Calculated properties

Within PET-OMat-S (machine-learned potential), orthorhombic GaAl2P3 (Imm2) is found to have a cell volume per atom of 20.9 Å^3/atom.

orthorhombic PdNiGe2 (Pmn21) was studied in SevenNet-l3i5 (machine-learned potential) (remark: without LO-TO splitting), where its highest optical phonon frequency at Γ equals 241 1/cm.

CoAuSi2 (Pmn21) was studied in PET-OMat-S (machine-learned potential), where its bulk modulus equals 145 GPa.

ZrTiGe2Si2 (C2) was studied in PET-MAD-S 1.6 (machine-learned potential), where its lowest optical phonon frequency at Γ (imaginary shown as negative) equals 89.08 1/cm.

Within PBE+D3(BJ), Cu_i[0] in 1T-TiSe2 (P-3m1) (27-atom cell) (remark: doubtful) is found to have a density of states within about 0.4 eV of the Fermi energy of 0.368 states/eV per atom.

Within PBE, the rhombohedral KYS2 (11-20) surface (R-3m) (6.1 Å film) is found to have an ionization energy of 4.27 eV.

Within PBE+D4, a two-dimensional structure of rhombohedral Sb2Se3 (3 layers) (remark: doubtful: the gap is so narrow that the bands may be crossed or inverted) is found to have a calculated energy band gap of 0.14 eV. In the lab, bulk Sb2Se3 (orthorhombic, Pnma) shows a band gap of 1.2 eV (0 K, approximate).

α-Bi was studied in RPBE (remark: doubtful), where its density of states within about 0.2 eV of the Fermi energy equals 0.070 states/eV per atom.